Computed values

* titanium niobium nitride Ti2NbN3 [#2], neutral niobium vacancy, 24-atom cell, μi = μi(pure element): WC (remark: doubtful: it includes the strain energy of another functional's geometry) ΔEf 1.64 eV
* TaSSe [P63mc], neutral S vacancy, 24-atom cell, from the pure elements: rev-vdW-DF2 (remark: doubtful: it includes the strain energy of another functional's geometry) ΔEf 3.29 eV
* Al2Se2ClBr [Pmm2], neutral Al vacancy (next to 2 Cl and 4 Se), under -1.2% of biaxial strain in the (001) plane (on the ordered crystal's own axes), 24-atom cell, from the pure elements: PBE+D3(BJ) ΔEf 3.52 eV
* indium aluminum gallium nitride InAlGaN3 [#25], neutral gallium vacancy, 24-atom cell, μi = μi(pure element): GGA-PBE ΔEf 6.98 eV
* magnesium indium aluminum oxide Mg2In3AlO8 [#166], neutral indium vacancy, 28-atom cell, μi = μi(pure element): GGA-PBEsol ΔEf 8.29 eV
* hafnium zirconium tin oxide Hf2ZrSnO8 [#47], neutral oxygen vacancy (next to 2 Hf and 1 Zr), 24-atom cell, μi = μi(pure element): r2SCAN+rVV10 (remark: doubtful: it includes the strain energy of another functional's geometry) ΔEf 7.51 eV
* Ge4 Si1 Sn3 [#156], neutral tin vacancy (site 1 of 3), 32-atom cell, μi = μi(pure element): DFT-LDA (remark: doubtful: it includes the strain energy of another functional's geometry) ΔEf 2.91 eV
* HfTaC2 [R-3m], neutral Ta vacancy, 28-atom cell, from the pure elements: r²SCAN ΔEf 6.08 eV
* magnesium zirconium oxide Mg2Zr3O8 [#186], neutral magnesium antisite on the zirconium site, 26-atom cell, μi = μi(pure element): GGA-PBE ΔEf 6.80 eV
* Mo4 S1 Se3 Te4 [#6], neutral selenium vacancy (site 1 of 3), 24-atom cell, μi = μi(pure element): DFT-LDA ΔEf 3.45 eV
* indium antimonide In3Sb [#221], neutral antimony antisite on the indium site, 32-atom cell, Sb-rich growth conditions: DFT-LDA ΔEf 0.26 eV
* Nb2CN [R-3m], neutral N vacancy, 28-atom cell, from the pure elements: PET-MAD-S 1.6 (machine-learned potential) ΔEf 1.44 eV
* magnesium zinc oxide MgZnO2 [#166], neutral magnesium vacancy, -1.6% equibiaxial strain in (0001) ∥ cubic {111}, supercell size: 28 atoms, pure elemental reservoirs: GGA-PBE ΔEf 6.91 eV
* K2Ag2SeTe [P4mm], neutral K vacancy (next to 4 Ag, 4 Se and 1 Te), 24-atom cell, from the pure elements: PBE+D4 (remark: doubtful: it includes the strain energy of another functional's geometry) ΔEf 1.99 eV
* InAl2N3 [Cmc21], neutral Al vacancy (site 1 of 2), 24-atom cell, from the pure elements: PET-OMat-S+D3(BJ) (machine-learned potential) ΔEf 9.11 eV
* magnesium cadmium sulfide MgCdS2 [#156], neutral cadmium vacancy, 36-atom cell, μi = μi(pure element): r²SCAN ΔEf 4.74 eV
* LiAlCo4Se8 [F-43m], neutral Se vacancy (next to 1 Al and 3 Co), 28-atom cell, from the pure elements: r²SCAN ΔEf 3.28 eV
* L12 Fe3Ge, neutral germanium vacancy, 32-atom cell, Fe-rich growth conditions: GGA-PBEsol ΔEf 2.10 eV
* lithium antimonide LiSb [#123], neutral antimony antisite on the lithium site, 32-atom cell, Li-rich growth conditions: DFT-LDA (remark: doubtful) ΔEf 2.88 eV
* Ge3Si3N8 [P-6], neutral Li interstitial, 28-atom cell, from the pure elements: MACE-MPA-0 (machine-learned potential) ΔEf -0.92 eV
* Se1 Te3 Zn4 [#38], neutral tellurium antisite on the selenium site, 32-atom cell, μi = μi(pure element): GGA-PBEsol ΔEf 0.39 eV
* C3 Hf4 N1 [#221], neutral hafnium vacancy (next to 4 C and 2 N), 32-atom cell, μi = μi(pure element): SevenNet-l3i5 (machine-learned potential) ΔEf 6.98 eV
* NbWSe2Te2 [P-6m2], neutral W vacancy, 24-atom cell, from the pure elements: rev-vdW-DF2 ΔEf 2.14 eV
* intermetallic MgHfRe2Fe2 [#6], neutral rhenium vacancy (site 3 of 4), 36-atom cell, μi = μi(pure element): GGA-PBEsol ΔEf 1.84 eV